Computed values

rev-vdW-DF2//r2SCAN+rVV10 predicts that the reaction O-H* + AlH3(NMe3) → O-AlH2(NMe3)* + H2 (AlH3(NMe3) = trihydrido(trimethylamine)aluminium) at a full inhibitor layer of (dimethylamino)trimethylsilane (bound by SiMe3(NMe2) + H* → SiC3H9* + C2H7N; 2.8 per nm²) on amorphous SiO$_{2}$ with 4.1×10¹⁴ OH/cm² (surface cell area 1.45 nm²) (remark: not checked against measurements; one patch of a glass that a learned potential made; the slab has a lower form) has a TS energy relative to separated reactants of 0.81 eV, an activation barrier from the adsorbed state of 1.21 eV, a transition-state energy difference between the inhibited and uninhibited surfaces (inhibited − uninhibited, each at its best site) of 1.51 eV, an adsorbed-product state energy with respect to the isolated reactants of -0.66 eV and a net reaction energy with reactants and products at infinite separation of -0.57 eV. HSE06-D3(BJ)//r2SCAN+rVV10 predicts that the reaction GeCl4 → GeCl3* + Cl* on amorphous HfO$_{2}$ with 6.7×10¹⁴ OH/cm² (surface cell area 1.19 nm²) (remark: r2SCAN+rVV10 missed its lab check on barriers; a higher saddle may lie on the way; a lower path may exist; one patch of a glass that a learned potential made) has an activation barrier from the adsorbed state of 0.63 eV and a TS energy relative to separated reactants of -0.82 eV. transition-state theory on r2SCAN+rVV10 predicts that tetrakis(dimethylamido)hafnium adsorbed on a full inhibitor layer of dichlorodimethylsilane (bound by SiMe2Cl2 → SiC2H6* + 2 Cl*; 2.0 per nm²) on W (110), bare (10 Pa gas pressure, 1.48 nm² cell) (remark: not checked against measurements; the inhibitors move aside, over an unknown barrier; with estimated vibrations) has a log10 θ$_{mol}$,eq (fractional, non-reactive) at 250 °C of -7.8. r2SCAN+rVV10 predicts that H2 adsorbed on TiN(111), with a full layer of O in the places of the next N, and H on one O in three, carrying the product of O-H* + Mo(MeCp)(CO)2(NO) → O-Mo(CO)2(NO)* + MeCpH (0.93 nm² cell) (remark: not checked against measurements) has a ΔE$_{ads}$ for the molecularly adsorbed state (negative = stable) of -0.11 eV. r2SCAN+rVV10 predicts that the reaction CoCp2 → C10H9Co* + H* (by C-H scission; CoCp2 = bis(cyclopentadienyl)cobalt) at a full inhibitor layer of aniline (bound by aniline → C6H6N* + ½ H2; 1.9 per nm²) on Ru (0001), bare (surface cell area 1.57 nm²) (remark: not checked against measurements) has a TS energy relative to separated reactants of -0.78 eV, an activation barrier from the adsorbed state of 0.22 eV, a transition-state energy difference between the inhibited and uninhibited surfaces (inhibited − uninhibited, each at its best site) of 0.83 eV and an adsorbed-product state energy with respect to the isolated reactants of -1.69 eV. optB88-vdW//r2SCAN+rVV10 gives the reaction CoCp(CO)2 → Co(CO)2* + C5H5* (CoCp(CO)2 = dicarbonyl(cyclopentadienyl)cobalt) on Cu (111), bare (surface cell area 0.88 nm²) (remark: not checked against measurements; its electronic state is in doubt; the path was followed in a higher electronic state) an adsorbed-product state energy with respect to the isolated reactants of -0.77 eV.